First-principles data

Formula, System, Method, Remark, Defect transition level (+1/0) above E_V of GaAs [eV]
near-interfacial O vacancy in the Al2O3/GaAs(001) heterostructure (Ga-terminated substrate), "5.9 Å into the amorphous Al2O3 from interface 2, the lower cation-terminated (001) face of GaAs against Al2O3, at a site bonded to 3 Al", r²SCAN, one site in one model; a metastable level in HSE06; the same calculation in HSE06 missed its lab check, 0.71